compound; symmetry; system; theory; remark; formation enthalpy [eV]
δ-molybdenum mononitride; P63mc, hexagonal; neutral O_i, 32-atom supercell, Mo-rich conditions; DFT (PBEsol); -; 4.25
GaAl; C2/m, monoclinic; neutral V_Al, 36-atom supercell, Al-rich conditions; DFT (PBEsol); doubtful; 0.19
InGa3S4; P3m1; neutral Ga vacancy (site 2 of 3), 32-atom cell, from the pure elements; rev-vdW-DF2; -; 3.26
θ-aluminium oxide; -; neutral V_Al (6-fold site), 30-atom supercell, Al-rich conditions; DFT (PBE); -; 12.18
LaNi2Ge2; I4/mmm, tetragonal; neutral V_Ni, pure-element reservoirs, 25-atom supercell; DFT (PBEsol); -; 1.08
WSeTe; P63mc, hexagonal; neutral V_W, pure-element reservoirs, 24-atom supercell; rev-vdW-DF2; -; 2.99
Hf2CO; R-3m, rhombohedral; neutral V_Hf, pure-element reservoirs, 28-atom supercell; SevenNet-0 (machine-learned potential); -; 1.73
Ge4SSeTe2; Pm, monoclinic; neutral Te_Se, biaxial ε_∥ = -1.5%, (010) plane in the ordered lattice's basis, cell size 32 atoms, μ_i at pure-element values; DFT (PBEsol); -; 0.36
GaAl3O6; R3, rhombohedral; neutral V_Al (site 3 of 3), pure-element reservoirs, 40-atom supercell; PBE+D4; doubtful: it includes the strain energy of another functional's geometry; 12.19
InCu7O4; C2/m, monoclinic; neutral In_i, pure-element reservoirs, 36-atom supercell; optB88-vdW; doubtful: it includes the strain energy of another functional's geometry; 1.34
Cd2HgSe3; P3m1, trigonal; neutral Cd_Hg, pure-element reservoirs, 24-atom supercell; r2SCAN+D3(BJ); doubtful: it includes the strain energy of another functional's geometry; -1.01
WTi3N4; P-3m1, trigonal; neutral V_N (next to 6 Ti), pure-element reservoirs, 32-atom supercell; DFT (PBE); doubtful: it includes the strain energy of another functional's geometry; 3.44
KCu4S3; P4/mmm; neutral K vacancy, 32-atom cell, from the pure elements; DFT (PBEsol); -; 2.38
ZrSnSe4; P-3m1, trigonal; neutral V_Se (site 1 of 4), pure-element reservoirs, 36-atom supercell; PET-OMat-S+D3(BJ) (machine-learned potential); -; 1.36
CoNiAl2; Pmma, orthorhombic; neutral Al_Ni, pure-element reservoirs, 32-atom supercell; DFT (r2SCAN); doubtful: it includes the strain energy of another functional's geometry; 1.54
B3 aluminium phosphide; -; neutral Al_P, 32-atom supercell, P-rich conditions; DFT (PBEsol); doubtful: it includes the strain energy of another functional's geometry; 5.57
Co2GeSi; P21, monoclinic; neutral Si_Co (next to 6 Co, 3 Ge and 4 Si), pure-element reservoirs, 32-atom supercell; DFT (PBE); doubtful: it includes the strain energy of another functional's geometry; 3.46
Ge2SeTe; Cm, monoclinic; neutral Se_Te (site 1 of 3), pure-element reservoirs, 36-atom supercell; DFT (PBEsol); -; -0.32
Pb2SnTiO6; R3m, rhombohedral; neutral Ti_Pb (site 2 of 2), pure-element reservoirs, 30-atom supercell; SevenNet-l3i5 (machine-learned potential); -; -0.83
Ag3Pd; Pm-3m, cubic; neutral V_Pd, 32-atom supercell, Ag-rich conditions; DFT (PBE); -; 0.75
WMoSSe3; P3m1, trigonal; neutral Se_W, pure-element reservoirs, 24-atom supercell; SevenNet-0 (machine-learned potential); doubtful: it includes the strain energy of another functional's geometry; 4.08
ScGaGeSiO7; P1, triclinic; neutral V_O (site 5 of 7), pure-element reservoirs, 33-atom supercell; DFT (PBEsol); -; 3.73
perovskite-type rubidium niobate; Amm2, orthorhombic; neutral V_Nb, pure-element reservoirs, 30-atom supercell; WC; doubtful: it includes the strain energy of another functional's geometry; 12.58
Si4Ge3Sn; P3m1, trigonal; neutral V_Si (site 4 of 4), pure-element reservoirs, 32-atom supercell; DFT (PBEsol); -; 2.29
Ga2Al3Sb5; Cm, monoclinic; neutral V_Sb (site 2 of 5), pure-element reservoirs, 30-atom supercell; DFT (r2SCAN); -; 3.92
Sn2Ge3SiN8; Pm, monoclinic; neutral V_N (site 7 of 8), pure-element reservoirs, 28-atom supercell; SevenNet-l3i5 (machine-learned potential); -; 0.51
TaW2MoSi8; P2/m, monoclinic; neutral B_i, pure-element reservoirs, 24-atom supercell; DFT (PBEsol); doubtful: it includes the strain energy of another functional's geometry; 1.45
AlAg; P4/mmm, tetragonal; neutral V_Ag (next to 8 Ag and 4 Al), 24-atom supercell, Ag-rich conditions; DFT (r2SCAN); doubtful; 0.72
In3AlAs4; Pmm2, orthorhombic; neutral V_As (next to 1 Al and 3 In), pure-element reservoirs, 32-atom supercell; vdW-DF-cx; doubtful: it includes the strain energy of another functional's geometry; 2.82
K6Si2O7; P21/c, monoclinic; neutral V_K (site 1 of 3), pure-element reservoirs, 30-atom supercell; DFT (PBEsol); doubtful: it includes the strain energy of another functional's geometry; 3.75
InGaPSb; R3m; neutral Ga-on-In antisite, under -0.75% of biaxial strain in the (0001) plane (on the ordered crystal's own axes), 28-atom cell, from the pure elements; revTPSS; doubtful: it includes the strain energy of another functional's geometry; -0.20
TaW2N3; P-6m2; neutral Ta vacancy, 24-atom cell, from the pure elements; DFT (PBE); -; 0.01